Simulation summary

Crystal	System	Method	Remark	Defect level (+1/0) above E<sub>V</sub> of a-InGaZnO<sub>4</sub> [eV]	Defect level (0/-1) above E<sub>V</sub> of a-InGaZnO<sub>4</sub> [eV]
Mg-for-Ga substitution near the interface of a-SiO<sub>2</sub> capping a-InGaZnO<sub>4</sub> (model 2)	3.9 Å deep in a-InGaZnO<sub>4</sub>, measured from interface 1	r2SCAN meta-GGA	one site in one model; a metastable level in HSE06; the same calculation in HSE06 missed its lab check	0.55	0.41